Compound; Space group; System; Functional; Remark; Net spin moment of the cell [μB]; Largest spin moment on one atom [μB]
Al₈P₃As₅; Pm, #6; neutral Al antisite on the As site (Al_{As}) (site 3 of 5), calculated in a cell of 32 atoms; PBEsol+D3(BJ); doubtful; 0.111; 0.011
HfSn₃S₂Se₆; P3m1, #156; I replacing Se (I_{Se}) (site 3 of 6), 1-in-18 replacement; PBE+D3(BJ); doubtful; 0.458; 0.078
Al₆GaBP₈; I4̄m2, #119; neutral Al antisite on the P site (Al_{P}) (next to 1 B), calculated in a cell of 32 atoms; PBEsol; doubtful; 0.444; 0.031
β-Si₃N₄; -; neutral N interstitial (Nᵢ), calculated in a cell of 28 atoms; r²SCAN+D3(BJ); -; 1; 0.317